Simulation summary

compound & space group & case & functional & remark & result \\
\hline
m-HfO$_2$ & - & palladium-on-hafnium substitution ($\mathrm{Pd_{Hf}}$), spin magnetic moments of 1 and 0 μB in charge states -1 and -2, respectively, metastable in charge state -1 & HSE06 + one-dimensional multiphonon theory & the carrier changes its orbital on the way; the host also self-traps holes; from an extrapolated curve; other routes probably dominate; near or past the s-wave limit, so it only shows fast capture; depends on where the coupling is taken; such values missed their lab check badly, and real capture can be far faster & direct multiphonon capture cross-section at 300 K (hole capture at charge -2) 5e-15 cm²; direct multiphonon capture cross-section at 150 K (hole capture at charge -2) 3e-15 cm²; direct multiphonon capture cross-section at 450 K (hole capture at charge -2) 9e-15 cm²; direct multiphonon capture coefficient at 300 K (hole capture at charge -2) 3.3e-08 cm³/s; activation energy of the capture cross-section near 300 K (hole capture at charge -2) 0.03 eV \\
monoclinic InGaZnO$_4$ & P2/m & vacancy–tin defect pair ($\mathrm{v_{O}}$–$\mathrm{Sn_{Ga}}$), cations ordered, O site, first shell of 1 Ga + 3 In with mean distance 2.15 Å, m$_{tot}$ = 0 μB at q = +3 and 1 μB at q = +2, metastable (not lowest-energy) state at q = +2 & HSE06 + one-dimensional multiphonon theory & one charge is never the lowest (negative U); the pair isn't bound at some charges; one vibration describes it poorly; from an extrapolated curve; near or past the s-wave limit, so it only shows fast capture; such values missed their lab check badly, and real capture can be far faster & direct multiphonon capture cross-section at 300 K (electron capture at charge +3) 1.7e-11 cm²; direct multiphonon capture cross-section at 150 K (electron capture at charge +3) 3.2e-11 cm²; direct multiphonon capture cross-section at 450 K (electron capture at charge +3) 1.1e-11 cm²; direct multiphonon capture coefficient at 300 K (electron capture at charge +3) 0.00040 cm³/s; activation energy of the capture cross-section near 300 K (electron capture at charge +3) -0.02 eV \\
4H-SiC & P6$_3$mc & vanadium-on-silicon substitution, k configuration on the Si sublattice, M(q = +1) = 0 μ_B, M(q = 0) = 1 μ_B & HSE06 + one-dimensional multiphonon theory & such values missed their lab check badly, and real capture can be far faster & direct multiphonon capture cross-section at 300 K (hole capture at charge 0) 1e-18 cm²; direct multiphonon capture cross-section at 150 K (hole capture at charge 0) 1.2e-18 cm²; direct multiphonon capture cross-section at 450 K (hole capture at charge 0) 1.2e-18 cm²; direct multiphonon capture coefficient at 300 K (hole capture at charge 0) 9.3e-12 cm³/s; activation energy of the capture cross-section near 300 K (hole capture at charge 0) 0.00 eV \\
alpha-Al$_2$O$_3$ & R$\bar{3}$c & ruthenium-on-aluminum substitution ($\mathrm{Ru_{Al}}$), net magnetization 2 μB (q = +1), 1 μB (q = 0) & HSE06 + one-dimensional multiphonon theory & from an extrapolated curve; depends on where the coupling is taken; such values missed their lab check badly, and real capture can be far faster & direct multiphonon capture cross-section at 300 K (hole capture at charge 0) 9.2e-21 cm²; direct multiphonon capture cross-section at 150 K (hole capture at charge 0) 9e-21 cm²; direct multiphonon capture cross-section at 450 K (hole capture at charge 0) 1.7e-20 cm²; direct multiphonon capture coefficient at 300 K (hole capture at charge 0) 7.3e-14 cm³/s; activation energy of the capture cross-section near 300 K (hole capture at charge 0) 0.02 eV \\
beta-Ga$_2$O$_3$ & - & interstitial carbon atom ($\mathrm{C_{i}}$), spin magnetic moments of 1 and 0 μB in charge states +1 and 0, respectively, metastable in charge state +1 & r2SCAN + one-dimensional multiphonon theory with HSE06 coupling & one charge is never the lowest (negative U); other routes probably dominate; such values missed their lab check badly, and real capture can be far faster & direct multiphonon capture cross-section at 300 K (electron capture at charge +1) 1.4e-16 cm² \\
beta-Si$_3$N$_4$ & P6$_3$/m & platinum-on-silicon substitution ($\mathrm{Pt_{Si}}$), net magnetization 1 μB (q = -1), 0 μB (q = -2) & HSE06 + one-dimensional multiphonon theory & the spin is unsure; from an extrapolated curve; other routes probably dominate; such values missed their lab check badly, and real capture can be far faster & direct multiphonon capture cross-section at 300 K (hole capture at charge -2) 1.1e-22 cm²; direct multiphonon capture cross-section at 150 K (hole capture at charge -2) 1.3e-23 cm²; direct multiphonon capture cross-section at 450 K (hole capture at charge -2) 1.1e-21 cm²; direct multiphonon capture coefficient at 300 K (hole capture at charge -2) 1.3e-15 cm³/s; activation energy of the capture cross-section near 300 K (hole capture at charge -2) 0.12 eV \\
Si-I & - & substitutional nitrogen ($\mathrm{N_{Si}}$), net magnetization 1 μB (q = 0), 0 μB (q = -1) & DD-r2SCAN + one-dimensional multiphonon theory with HSE06 coupling & such values missed their lab check badly, and real capture can be far faster & direct multiphonon capture cross-section at 300 K (electron capture at charge 0) 4.9e-14 cm² \\
alpha-GaN & - & mercury-on-gallium substitution ($\mathrm{Hg_{Ga}}$), net magnetization 2 μB (q = +1), 1 μB (q = 0) & r2SCAN + one-dimensional multiphonon theory with HSE06 coupling & one charge would lose its carrier to a band; the carrier changes its orbital on the way; near or past the s-wave limit, so it only shows fast capture; such values missed their lab check badly, and real capture can be far faster & direct multiphonon capture cross-section at 300 K (hole capture at charge 0) 4.3e-16 cm² \\
zinc-blende Si$_{0.5}$Ge$_{0.5}$ & - & technetium-on-silicon substitution ($\mathrm{Tc_{Si}}$), atomically ordered alloy, net magnetization 2 μB/cell (q = +1), 1 μB/cell (q = 0) & HISS + one-dimensional multiphonon theory with HSE06 coupling & other routes probably dominate; such values missed their lab check badly, and real capture can be far faster & direct multiphonon capture cross-section at 300 K (hole capture at charge 0) 1.7e-20 cm² \\
monoclinic ZrO$_2$ & - & rhenium-on-zirconium substitution ($\mathrm{Re_{Zr}}$), net magnetization 1 μB (q = +2), 2 μB (q = +1) & DD-r2SCAN + one-dimensional multiphonon theory with HSE06 coupling & the host also self-traps holes; from an extrapolated curve; such values missed their lab check badly, and real capture can be far faster & direct multiphonon capture cross-section at 300 K (hole capture at charge +1) 7.6e-22 cm² \\
wurtzite AlN & P63mc & Sn on Al's site, net spin 1 μB at charge 0 and 0 μB at charge -1 & DD-r2SCAN + one-dimensional multiphonon theory with HSE06 coupling & one charge is never the lowest (negative U); one vibration describes it poorly; near or past the s-wave limit, so it only shows fast capture; such values missed their lab check badly, and real capture can be far faster & direct multiphonon capture cross-section at 300 K (electron capture at charge 0) 1.1e-13 cm² \\
bixbyite In$_2$O$_3$ & - & phosphorus-on-oxygen substitution ($\mathrm{P_{O}}$), net magnetization 1 μB (q = +4), 0 μB (q = +3) & DD-r2SCAN + one-dimensional multiphonon theory with HSE06 coupling & it has rearranged away from the named sites; one charge is never the lowest (negative U); one vibration describes it poorly; from an extrapolated curve; near or past the s-wave limit, so it only shows fast capture; such values missed their lab check badly, and real capture can be far faster & direct multiphonon capture cross-section at 300 K (electron capture at charge +4) 1.9e-15 cm² \\
wurtzite ZnO & P6$_3$mc & hydrogen–vacancy defect pair ($\mathrm{H_{i}}$–$\mathrm{v_{O}}$), spin magnetic moments of 0 and 1 μB in charge states +3 and +2, respectively, metastable in charge state +3 & DD-r2SCAN + one-dimensional multiphonon theory with HSE06 coupling & one charge is never the lowest (negative U); the pair isn't bound at some charges; one vibration describes it poorly; from an extrapolated curve; near or past the s-wave limit, so it only shows fast capture; such values missed their lab check badly, and real capture can be far faster & direct multiphonon capture cross-section at 300 K (electron capture at charge +3) 1.8e-12 cm² \\
diamond-cubic Ge & Fd-3m & Mo on Ge's site, net spin 2 μB at charge 0 and 1 μB at charge -1 & HSE06 + one-dimensional multiphonon theory & the spin is unsure; other routes probably dominate; such values missed their lab check badly, and real capture can be far faster & direct multiphonon capture cross-section at 300 K (electron capture at charge 0) 2.6e-19 cm²; direct multiphonon capture cross-section at 150 K (electron capture at charge 0) 4.6e-19 cm²; direct multiphonon capture cross-section at 450 K (electron capture at charge 0) 1.8e-19 cm²; direct multiphonon capture coefficient at 300 K (electron capture at charge 0) 6.5e-12 cm³/s; activation energy of the capture cross-section near 300 K (electron capture at charge 0) -0.02 eV \\